Computed values

nitrogen on the oxygen site near the interface of a-HfO<sub>2</sub> on a-InGaZn<sub>4</sub>O<sub>7</sub>, 2.9 Å into the amorphous InGaZn4O7 from interface 2, at a site bonded to 1 Ga + 3 Zn by hybrid DFT (HSE06) (remark: one site in one model; this method missed its lab check) -> isotropic N-14 hyperfine coupling of the atom with the most spin (charge state 0) 26.6 MHz
Ga-site vacancy close to the Al<sub>2</sub>SiO<sub>5</sub>/GaN(0001) interface, 4.1 Å into the GaN from interface 2, the N face, (000-1), of GaN against Al2SiO5, at a site bonded to 4 N by hybrid DFT (HSE06) (remark: one site in one model; this method missed its lab check) -> isotropic N-14 hyperfine coupling of the atom with the most spin (charge state 0) 11.8 MHz